Computed values

Task: estimate the r2SCAN+rVV10 with HSE06 band edges result for a Zr-on-Y substitution in cubic Y2ZnSe4 (Fd-3m) (under the most favorable growth conditions for the defect) (remark: Its formation energy is below zero at every Fermi level, so either the crystal takes up this defect in bulk, or a competing phase that would limit it isn't listed).
Answer: formation energy with Fermi level at valence band top (charge +1) -1.29 eV and formation energy with Fermi level at valence band top (charge 0) -0.25 eV

Q: What does r2SCAN with HSE06 band edges give for a Nd-on-Ca substitution in larnite (calcium orthosilicate) (4e site (0.02, 0.0, 0.3))?
A: The unpaired electrons outside 4f shells (charge +1) is 0.00, the unpaired electrons outside 4f shells (charge 0) is 1 and the unpaired electrons outside 4f shells (charge -1) is 0.00.